Calculated properties

compound & space group & system & method & mean density of states in a window of roughly ±0.4 eV centred on E$_{F}$ [states/eV per atom] \\
\hline
trigonal Pt$_{3}$TeSe$_{5}$ & P31m, trigonal & Ag substitutional on Pt (AgPt), site fraction 1/9 & rev-vdW-DF2 & 0.338 \\
hexagonal NbWS$_{2}$Se$_{2}$ & P$\bar{6}$m2, hexagonal & - & DFT (r2SCAN) & 0.369 \\